Computed values

ordered WSi0.5Ge0.5 (C2/m)
functional: LAK
density of states within about 0.2 eV of the Fermi energy: 0.594 states/eV per atom
average Fermi velocity: 6.988 10⁵ m/s

AlTiO3 (P3m1), at 4.5 GPa
functional: PBEsol
density of states within about 0.2 eV of the Fermi energy: 0.219 states/eV per atom
spin polarization near EF: 82.65 %
maximum site-projected spin moment: 0.809 μ_B

Lu2YSc3O9 (P3m1), +1.5% biaxial strain in the (0001) plane
functional: AM05
electron effective mass: 1.47 m₀

CoCl2 (cobaltous chloride), 2D form, +1.2% biaxial strain in its plane
functional: HSE06
calculated Eg: 4.18 eV

ScLuO3 (P3m1), +1.6% biaxial strain in the (0001) plane
functional: PBEsol
calculated Eg: 3.61 eV

3C-SiC (F-43m)
functional: MS2
calculated min. direct gap: 4.863 eV
expt.: smallest direct gap 6.0 eV (3C, 298 K)

La2LuAlO6 (C2/m), -3.6% uniaxial strain along [010]
functional: PBE0@PBE
calculated Eg: 6.65 eV

MgCd2PAs (P3m1)
functional: HSE06
remark: doubtful: the step to a band edge, which was taken from another method's bands, may not hold here
calculated min. direct gap: 0.976 eV

Ba2SnPbO6 (Fm-3m), +0.8% biaxial strain in the (110) plane
functional: PBEsol
ΔE vs. the undeformed cell: 1.405 meV/atom
average in-plane stress (tensile positive): 2.047 GPa

MnGa2As3O12 (C2)
functional: r²SCAN
maximum site-projected spin moment: 3.700 μ_B

Ge2TiSbTe5 (P3m1), -2% uniaxial strain along [11-20]
functional: rev-vdW-DF2
calculated Eg: 0.00 eV

Ag9CuIn2Sn4 (Cm), +2% uniaxial strain along [100]
functional: LDA
density of states within about 0.4 eV of the Fermi energy: 0.288 states/eV per atom

CdZnSeTe (P3m1)
functional: PET-MAD-S 1.6 (machine-learned potential)
cell volume per atom: 28.7 Å³/atom

MgMnZnN3 (Cc), -1.2% biaxial strain in the (100) plane
functional: PET-OMat-S (machine-learned potential)
cell volume per atom: 11.6 Å³/atom

Sr3ZrTi2O9 (P4/mmm)
functional: MACE-MPA-0 (machine-learned potential)
cell volume per atom: 13.2 Å³/atom

1T-HfSe2 (P-3m1), -3% biaxial strain in the (0001) plane
functional: rev-vdW-DF2
cell volume per atom: 24.1 Å³/atom

RuPdGe (P4/nmm)
functional: SevenNet-0 (machine-learned potential)
remark: without LO-TO splitting
highest-frequency Γ mode without LO–TO splitting: 255 cm^-1

SiZrO4 (P21/c), at 3 GPa
functional: rigid-ion Morse (force field)
enthalpy relative to the P-4m2 phase: -506.0 meV/atom

LuYIn2O6 (Imm2)
functional: r²SCAN
heat of formation: -2.72 eV per atom

TaMoSe4, sheet, +2% uniaxial strain in its plane, at right angles to a shortest lattice vector, other dimensions held
functional: SCAN
WF: 5.65 eV

Ti3V2Ge3 (P63/mcm)
functional: MACE-MPA-0 (machine-learned potential)
heat of formation: -0.61 eV per atom

Al4PAs3 (Pmm2)
functional: PBEsol
remark: doubtful
average high-frequency dielectric constant: 9.266
zero-frequency electronic refractive index (directional average): 3.044

La2IrCuSb4 (P-4m2)
functional: PET-OMat-S (machine-learned potential)
heat of formation: -0.69 eV per atom

ZrSSe, 2D form
functional: HSE06@PBE
E_vac − E_CBM: 4.76 eV

NaMoS3 (Pm-3m), at 1.5 GPa
functional: LDA
lowest q = 0 optical phonon frequency ν_opt (minus sign if imaginary): -48.00 cm^-1

ordered Ga0.5Al0.5Sb (R3m)
functional: PBE
cell volume per atom: 30.4 Å³/atom

Cd2SeSO8 (Amm2), -1.6% biaxial strain in the (001) plane
functional: PBE
calculated Eg: 2.12 eV

SbInSe2Te, 2D form, +0.5% biaxial strain in its plane
functional: revPBE+D3(BJ)
remark: doubtful: the gap is so narrow that the bands may be crossed or inverted
calculated min. direct gap: 0.122 eV

Pt (platinum)
functional: PBEsol
Debye temperature from elastic constants: 237.8 K
expt.: Debye temperature 240 K (calorimetric, low-temperature limit)

YScInN3 (I4mm), -1% biaxial strain in the (100) plane
functional: LDA
calculated Eg: 0.53 eV

Ni6GaSi2 (P-62m)
functional: PBEsol
density: 8.087 g/cc
mean NN distance: 2.348 angstrom
length of lattice vector a: 6.529 angstrom
unit-cell parameter c: 2.659 angstrom
average nearest-neighbor distance at the 6-coordinate Ga site: 2.381 angstrom

MgSnAs2 (Ima2)
functional: MACE-MPA-0 (machine-learned potential)
remark: without LO-TO splitting
highest-frequency Γ mode without LO–TO splitting: 293 cm^-1